DFT results

rMS-RPBEl run on Ag7Cu2 [P-31m] finished: density of states within about 0.2 eV of the Fermi level = 0.240 states/eV per atom